First-principles data

Calculations on the reaction SiCl4 → SiCl3* + Cl* (opening one of the surface's Si-Si bonds) on H-passivated Si(100)-2×1 with each dimer atom bonded to one H (10 Pa gas pressure, 1.18 nm² cell) with transition-state theory on ωB97M-V//r2SCAN+rVV10 (remark: r2SCAN+rVV10 missed its lab check on sticking probabilities; other bonds change too; with estimated vibrations) yield a common logarithm of the net per-site reaction rate in s⁻¹ at 150 °C, competition from other reactions ignored of -23.7, a common logarithm of the net per-site reaction rate in s⁻¹ at 250 °C, competition from other reactions ignored of -19.1, a common logarithm of the net per-site reaction rate in s⁻¹ at 350 °C, competition from other reactions ignored of -16.0 and a common logarithm of the net per-site reaction rate in s⁻¹ at 450 °C, competition from other reactions ignored of -13.7.
Calculations on the reaction [C4H9S]* + GaMe3 → Me* + [C4H9S]GaMe2 (GaMe3 = trimethylgallium) at a full inhibitor layer of butanethiol (bound by BuSH → C4H9S* + ½ H2; 5.9 per nm²), less one molecule per cell, on bare Mo(110) (1.54 nm² cell, gas at 10 Pa) with transition-state theory on r2SCAN+rVV10 (remark: not checked against measurements; from a constrained structure, not a true saddle; the top may be a constrained point on the way into the layer; with estimated vibrations) yield a common logarithm of the net per-site reaction rate in s⁻¹ at 150 °C, competition from other reactions ignored of -11.3, a common logarithm of the net per-site reaction rate in s⁻¹ at 250 °C, competition from other reactions ignored of -9.4 and a common logarithm of the net per-site reaction rate in s⁻¹ at 350 °C, competition from other reactions ignored of -8.0.
With transition-state theory on r2SCAN+rVV10, we obtain for the reaction O-H* + Hf(NMe2)4 → O-Hf(NMe2)3* + HNMe2 (Hf(NMe2)4 = tetrakis(dimethylamido)hafnium) at a full inhibitor layer of CF3COOH (bound by CF3COOH + OH* → C2O2F3* + H2O; 3.4 per nm²) on a-SiO₂ with a surface OH coverage of 4.1 per nm² (10 Pa gas pressure, 1.45 nm² cell) (remark: not checked against measurements; from a constrained structure, not a true saddle; one patch of a glass that a learned potential made; the slab has a lower form; with estimated vibrations) a common logarithm of the net per-site reaction rate in s⁻¹ at 150 °C, competition from other reactions ignored of -5.2, a common logarithm of the net per-site reaction rate in s⁻¹ at 250 °C, competition from other reactions ignored of -5.2 and a common logarithm of the net per-site reaction rate in s⁻¹ at 350 °C, competition from other reactions ignored of -5.2.
With transition-state theory on optB88-vdW//r2SCAN+rVV10, we obtain for the reaction O-H* + SnCl4 → O-SnCl3* + HCl on amorphous HfO2 with 6.7 OH per nm² (1.19 nm² cell, gas at 10 Pa) (remark: r2SCAN+rVV10 missed its lab check on sticking probabilities; a lower path may exist; one patch of a glass that a learned potential made; the saddle may be that of another motion) a common logarithm of the net per-site reaction rate in s⁻¹ at 150 °C, competition from other reactions ignored of -1.6, a common logarithm of the net per-site reaction rate in s⁻¹ at 250 °C, competition from other reactions ignored of 1.3, a common logarithm of the net per-site reaction rate in s⁻¹ at 350 °C, competition from other reactions ignored of 3.2 and a common logarithm of the net per-site reaction rate in s⁻¹ at 450 °C, competition from other reactions ignored of 3.6.
With transition-state theory on optB88-vdW//r2SCAN+rVV10, we obtain for the reaction N-H* + Ru(EtCp)(NC4H4) → N-Ru(NC4H4)* + EtCpH (Ru(EtCp)(NC4H4) = (ethylcyclopentadienyl)(pyrrolyl)ruthenium) on amorphous Si3N4 with 4.3 NH2 and 4.3 NH per nm² (1.16 nm² cell, gas at 10 Pa) (remark: r2SCAN+rVV10 missed its lab check on sticking probabilities; a structure isn't fully relaxed; its edge-sharing tetrahedra may be unusually reactive; one patch of a glass that a learned potential made; the product can fall back, so it assumes a further step that takes 1 s; the slab has a lower form; with estimated vibrations) a common logarithm of the net per-site reaction rate in s⁻¹ at 150 °C, competition from other reactions ignored of -20.7, a common logarithm of the net per-site reaction rate in s⁻¹ at 250 °C, competition from other reactions ignored of -19.5, a common logarithm of the net per-site reaction rate in s⁻¹ at 350 °C, competition from other reactions ignored of -18.4 and a common logarithm of the net per-site reaction rate in s⁻¹ at 450 °C, competition from other reactions ignored of -15.7.
Calculations on the reaction O-H* + RuCpEt(CO)2 → O-Ru(C5H5)(CO)2* + C2H6 (RuCpEt(CO)2 = dicarbonyl(cyclopentadienyl)(ethyl)ruthenium) on a-Al₂O₃ with a surface OH coverage of 7.2 per nm² (10 Pa gas pressure, 1.11 nm² cell) with transition-state theory on r2SCAN+rVV10 (remark: this method missed its lab check on sticking probabilities; includes a surface proton's move; one patch of a glass that a learned potential made; the saddle may be that of another motion; the slab has a lower form; with estimated vibrations) yield a common logarithm of the net per-site reaction rate in s⁻¹ at 150 °C, competition from other reactions ignored of -11.5, a common logarithm of the net per-site reaction rate in s⁻¹ at 250 °C, competition from other reactions ignored of -9.7, a common logarithm of the net per-site reaction rate in s⁻¹ at 350 °C, competition from other reactions ignored of -8.4 and a common logarithm of the net per-site reaction rate in s⁻¹ at 450 °C, competition from other reactions ignored of -7.5.
With transition-state theory on rev-vdW-DF2//r2SCAN+rVV10, we obtain for the reaction Mo(MeCp)(CO)2(NO) → Mo(MeCp)(CO)(NO)* + CO (Mo(MeCp)(CO)2(NO) = dicarbonyl(methylcyclopentadienyl)(nitrosyl)molybdenum) on hydroxylated monoclinic ZrO2(-111), with 4.5 bridging OH per nm² (1.33 nm² cell, gas at 10 Pa) (remark: this method missed its lab check on sticking probabilities; a lower path may exist) a common logarithm of the net per-site reaction rate in s⁻¹ at 150 °C, competition from other reactions ignored of -5.2, a common logarithm of the net per-site reaction rate in s⁻¹ at 250 °C, competition from other reactions ignored of -4.6, a common logarithm of the net per-site reaction rate in s⁻¹ at 350 °C, competition from other reactions ignored of -4.2 and a common logarithm of the net per-site reaction rate in s⁻¹ at 450 °C, competition from other reactions ignored of -3.9.
Calculations on the reaction Ru(EtCp)(dmpd) → C14H19Ru* + H* (by C-H scission; Ru(EtCp)(dmpd) = (2,4-dimethylpentadienyl)(ethylcyclopentadienyl)ruthenium) at a full inhibitor layer of trimethoxy(propyl)silane (bound by Si(nPr)(OMe)3 → SiC6H15O3* + ½ H2; 1.9 per nm²), less one molecule per cell, on bare Ru(0001) (1.57 nm² cell, gas at 10 Pa) with transition-state theory on optB88-vdW//r2SCAN+rVV10 (remark: not checked against measurements; assumes that the H is carried off; with estimated vibrations) yield a common logarithm of the net per-site reaction rate in s⁻¹ at 150 °C, competition from other reactions ignored of 4.2, a common logarithm of the net per-site reaction rate in s⁻¹ at 250 °C, competition from other reactions ignored of 4.1 and a common logarithm of the net per-site reaction rate in s⁻¹ at 350 °C, competition from other reactions ignored of 4.1.
With transition-state theory on rev-vdW-DF2//r2SCAN+rVV10, we obtain for the reaction nPrCOOH → C4H7O2* + H* (by O-H scission, with the H going to the surface's N; nPrCOOH = butanoic acid) on clean TiN(100) (10 Pa gas pressure, 1.16 nm² cell) (remark: this method missed its lab check on sticking probabilities; the product can fall back, so it assumes a further step that takes 1 s; the saddle may be that of another motion) a common logarithm of the net per-site reaction rate in s⁻¹ at 150 °C, competition from other reactions ignored of 4.3, a common logarithm of the net per-site reaction rate in s⁻¹ at 250 °C, competition from other reactions ignored of 1.3, a common logarithm of the net per-site reaction rate in s⁻¹ at 350 °C, competition from other reactions ignored of -1.1 and a common logarithm of the net per-site reaction rate in s⁻¹ at 450 °C, competition from other reactions ignored of -2.9.
With transition-state theory on optB88-vdW//r2SCAN+rVV10, we obtain for the reaction aniline → C6H6N* + H* (by C-H scission) on bare tungsten(110) (10 Pa gas pressure, 1.13 nm² cell) (remark: r2SCAN+rVV10 missed its lab check on sticking probabilities; assumes that the H is carried off; with estimated vibrations) a common logarithm of the net per-site reaction rate in s⁻¹ at 150 °C, competition from other reactions ignored of 4.1, a common logarithm of the net per-site reaction rate in s⁻¹ at 250 °C, competition from other reactions ignored of 4.4, a common logarithm of the net per-site reaction rate in s⁻¹ at 350 °C, competition from other reactions ignored of 4.3 and a common logarithm of the net per-site reaction rate in s⁻¹ at 450 °C, competition from other reactions ignored of 4.3.
With transition-state theory on optB88-vdW//r2SCAN+rVV10, we obtain for the reaction O-[C4H12NSi]* + Hf(NMe2)4 → O-Hf(NMe2)3* + [C4H12NSi]NMe2* (Hf(NMe2)4 = tetrakis(dimethylamido)hafnium) at a full inhibitor layer of bis(dimethylamino)dimethylsilane (bound by SiMe2(NMe2)2 + H* → SiC4H12N* + C2H7N; 2.0 per nm²) on a-TiO₂ with a surface OH coverage of 4.1 per nm² (10 Pa gas pressure, 1.46 nm² cell) (remark: not checked against measurements; from a constrained structure, not a true saddle; one patch of a glass that a learned potential made; the product can fall back, so it assumes a further step that takes 1 s; the true top may be higher; with estimated vibrations) a common logarithm of the net per-site reaction rate in s⁻¹ at 150 °C, competition from other reactions ignored of -7.8, a common logarithm of the net per-site reaction rate in s⁻¹ at 250 °C, competition from other reactions ignored of -9.9 and a common logarithm of the net per-site reaction rate in s⁻¹ at 350 °C, competition from other reactions ignored of -11.4.
Calculations on the reaction Ru(tmm)(CO)3 → Ru(tmm)(CO)2* + CO (Ru(tmm)(CO)3 = tricarbonyl(trimethylenemethane)ruthenium) at a full inhibitor layer of acetic acid (bound by AcOH + OH* → C2H3O2* + H2O; 3.8 per nm²) on disordered RuO2 layer on Ru(0001), with 3.8 OH per nm² (a model of ruthenium's native oxide) (1.57 nm² cell, gas at 10 Pa) with transition-state theory on optB88-vdW//r2SCAN+rVV10 (remark: not checked against measurements; from a constrained structure, not a true saddle; its electronic state is in doubt; one patch of a glass that a learned potential made; the true top may be higher; with estimated vibrations) yield a common logarithm of the net per-site reaction rate in s⁻¹ at 150 °C, competition from other reactions ignored of -10.5, a common logarithm of the net per-site reaction rate in s⁻¹ at 250 °C, competition from other reactions ignored of -8.7 and a common logarithm of the net per-site reaction rate in s⁻¹ at 350 °C, competition from other reactions ignored of -7.5.
With transition-state theory on optB88-vdW//r2SCAN+rVV10, we obtain for the reaction Si-H* + HfCl4 → Si-HfCl3* + HCl on H-passivated 4H-SiC(0001) with one H atom per top-layer Si (10 Pa gas pressure, 0.98 nm² cell) (remark: r2SCAN+rVV10 missed its lab check on sticking probabilities; on the hexagonally stacked one of this polytype's two terraces; with estimated vibrations) a common logarithm of the net per-site reaction rate in s⁻¹ at 150 °C, competition from other reactions ignored of -29.2, a common logarithm of the net per-site reaction rate in s⁻¹ at 250 °C, competition from other reactions ignored of -23.7, a common logarithm of the net per-site reaction rate in s⁻¹ at 350 °C, competition from other reactions ignored of -19.9 and a common logarithm of the net per-site reaction rate in s⁻¹ at 450 °C, competition from other reactions ignored of -17.2.
Calculations on the reaction O-[C5H13O2Si]* + Hf(NMe2)4 → O-Hf(NMe2)3* + [C5H13O2Si]NMe2 (Hf(NMe2)4 = tetrakis(dimethylamido)hafnium) at a full inhibitor layer of trimethoxy(propyl)silane (bound by Si(nPr)(OMe)3 + H* → SiC5H13O2* + CH4O; 2.0 per nm²) on amorphous WO₃ with 4.1 OH/nm² (model of the native oxide on W) (10 Pa gas pressure, 1.46 nm² cell) with transition-state theory on rev-vdW-DF2//r2SCAN+rVV10 (remark: not checked against measurements; from a constrained structure, not a true saddle; its electronic state is in doubt; one patch of a glass that a learned potential made; with estimated vibrations) yield a common logarithm of the net per-site reaction rate in s⁻¹ at 150 °C, competition from other reactions ignored of -31.7, a common logarithm of the net per-site reaction rate in s⁻¹ at 250 °C, competition from other reactions ignored of -26.7 and a common logarithm of the net per-site reaction rate in s⁻¹ at 350 °C, competition from other reactions ignored of -23.3.
With transition-state theory on HSE06-D3(BJ)//r2SCAN+rVV10, we obtain for the reaction MoCl4* + H2 → MoHCl3* + HCl on Cu2O(100) with 5.6 bridging OH per nm² (a model of copper's native oxide), carrying the product of O-H* + MoCl5 → O-MoCl4* + HCl (10 Pa gas pressure, 1.43 nm² cell) (remark: not checked against measurements; a lower path may exist; its electronic state is in doubt) a common logarithm of the net per-site reaction rate in s⁻¹ at 150 °C, competition from other reactions ignored of -10.7, a common logarithm of the net per-site reaction rate in s⁻¹ at 250 °C, competition from other reactions ignored of -8.1, a common logarithm of the net per-site reaction rate in s⁻¹ at 350 °C, competition from other reactions ignored of -6.4 and a common logarithm of the net per-site reaction rate in s⁻¹ at 450 °C, competition from other reactions ignored of -5.2.
Calculations on the reaction Hf(NMe2)4 → HfC8H24N4(H)* (in which the surface's O-H bond parts, with what it took from the surface in brackets; Hf(NMe2)4 = tetrakis(dimethylamido)hafnium) on a-Si₂N₂O with mixed termination (1.7 NH₂ + 3.4 OH + 3.4 NH per nm²) (10 Pa gas pressure, 1.18 nm² cell) with transition-state theory on r2SCAN+rVV10 (remark: this method missed its lab check on sticking probabilities; crowded by its periodic images; from a constrained structure, not a true saddle; its edge-sharing tetrahedra may be unusually reactive; one patch of a glass that a learned potential made; the adsorbed molecule has a nearly broken bond; the product can fall back, so it assumes a further step that takes 1 s; the slab has a lower form; with estimated vibrations) yield a common logarithm of the net per-site reaction rate in s⁻¹ at 150 °C, competition from other reactions ignored of -2.9, a common logarithm of the net per-site reaction rate in s⁻¹ at 250 °C, competition from other reactions ignored of -6.5, a common logarithm of the net per-site reaction rate in s⁻¹ at 350 °C, competition from other reactions ignored of -8.9 and a common logarithm of the net per-site reaction rate in s⁻¹ at 450 °C, competition from other reactions ignored of -10.6.